Computed values

Q: What does r2SCAN shifted to the HSE06 gap+SOC give for orthorhombic PbS₃O₁₀ [Pbcn]?
A: The refractive index n_a at 589 nm is 1.73, the refractive index n_b at 589 nm is 1.74 and the refractive index along the c axis at 589 nm is 1.74.

Q: What does r2SCAN meta-GGA give for tetragonal LaFe₂B₂ [I4/mmm]?
A: The elastic stiffness constant C11 is 228 GPa, the elastic stiffness constant C12 is 77.8 GPa, the elastic stiffness constant C13 is 98.5 GPa, the elastic stiffness constant C33 is 170 GPa, the elastic stiffness constant C44 is 60.7 GPa and the elastic stiffness constant C66 is 105 GPa.

Q: What does r2SCAN+U give for trigonal TlFeW₂O₈ [P3̄m1]?
A: The largest spin magnetic moment in an atom-centered sphere is 4.07 μB.

Task: estimate the r2SCAN meta-GGA result for Hf6CoRu5 [Immm].
Answer: number of electrons in occupied 5d states per Hf atom 2.9, normalized first moment of the occupied Hf 5d projected density of states about E_F -2.89 eV, number of electrons in occupied 3d states per Co atom 7.8, normalized first moment of the occupied Co 3d projected density of states about E_F -2.34 eV, number of electrons in occupied 4d states per Ru atom 7.4 and normalized first moment of the occupied Ru 4d projected density of states about E_F -2.80 eV

Q: What does r2SCAN shifted to the HSE06 gap give for monoclinic Ba₅Bi₅O₁₃ [C2]?
A: The 589 nm refractive index for polarization 39° off the c-axis is 2.38, the refractive index n_b at 589 nm is 2.53 and the refractive index for 589 nm light polarised at an angle of 28° to the a-axis is 2.65.

Q: What does HSE06 hybrid DFT give for cubic ZnPuF₆ [Fm3̄m]?
A: The calculated E_g^dir is 3.95 eV.

Task: estimate the r2SCAN+rVV10 result for tetragonal KMnBi [P4/nmm].
Answer: elastic stiffness constant C11 58.6 GPa, elastic stiffness constant C12 6.1 GPa, elastic stiffness constant C13 15.7 GPa, elastic stiffness constant C33 37.7 GPa, elastic stiffness constant C44 10.7 GPa and elastic stiffness constant C66 21.1 GPa

Q: What does r2SCAN meta-GGA give for cubic Sr₁₂Au₆Sn [Im3̄]?
A: The total DOS at the Fermi energy calculated with SOC is 0.76 per eV per atom.

Task: estimate the r2SCAN meta-GGA result for orthorhombic La₆Mg₅Bi [Cmmm].
Answer: ε_2^inter(3 eV) 11 and ε_2^inter(5 eV) 5.6

Q: What does r2SCAN+rVV10 give for triclinic C₁₀H₁₂N₂O₁₁S₂U [P1̄]?
A: The E_form is -0.84 eV atom⁻¹.

Task: estimate the r2SCAN+U shifted to the HSE06 gap result for orthorhombic Pb₂NiPuO₈ [Cmmm].
Answer: refractive index n_a at 589 nm 2.35, refractive index n_b at 589 nm 2.26 and refractive index along the c axis at 589 nm 2.56

Q: What does r2SCAN+rVV10 give for triclinic C₁₈H₃₂CdN₆O₆S₂ [P1̄]?
A: The average volume of nitrogen atoms by Bader partitioning is 12.9 Å³, the average volume of hydrogen atoms by Bader partitioning is 5.4 Å³, the average volume of cadmium atoms by Bader partitioning is 16.3 Å³, the average volume of carbon atoms by Bader partitioning is 9.4 Å³, the average volume of oxygen atoms by Bader partitioning is 16.6 Å³ and the average volume of sulfur atoms by Bader partitioning is 4.9 Å³.

Task: estimate the r2SCAN meta-GGA result for monoclinic Ca₂MgAu₂In₃ [Cm].
Answer: number of electrons in occupied 5d states per Au atom 9.7, normalized first moment of the occupied Au 5d projected density of states about E_F -5.11 eV, number of electrons in occupied 5s states per In atom 1.4, normalized first moment of the occupied In 5s projected density of states about E_F -5.62 eV, number of electrons in occupied 5p states per In atom 2.7 and normalized first moment of the occupied In 5p projected density of states about E_F -2.61 eV

Q: What does r2SCAN meta-GGA give for cubic ZrNi₄Ir [F4̄3m]?
A: The on-site magnetic moment m_Zr is -0.13 μB, the on-site magnetic moment m_Ni is 0.44 μB and the on-site magnetic moment m_Ir is 0.33 μB.

Task: estimate the r2SCAN meta-GGA result for CaPd4ZnGa2 [R-3m].
Answer: width of the energy range where the principal components of Re ε differ in sign 0.00 eV and average interband ε₂ between 800 and 2500 nm 26

Q: What does r2SCAN+rVV10 give for tetragonal CuGe₂Se₄ [P4̄2m]?
A: The average partial charge on copper by Bader partitioning is 0.41 e, the average partial charge on germanium by Bader partitioning is 0.85 e and the average partial charge on selenium by Bader partitioning is -0.53 e.